monoclinic hafnium dioxide [P21/c, #14], Ir_{Hf} center, charge 0, spin 1/2, about C1 symmetry, nucleus: O with 1 Ir at 1.94 Å and 2 Hf at 2.06 to 2.16 Å, 1.94 Å from the atom with the most spin; PBEsol on HSE06 geometries; a_iso(¹⁷O) -5.43 MHz; ¹⁷O dipolar hyperfine coupling T (A∥ = a_iso + 2T) -14.3 MHz; ¹⁷O CQ -5.13 MHz; integrated spin magnetization in the atom's Voronoi volume 0.092 electrons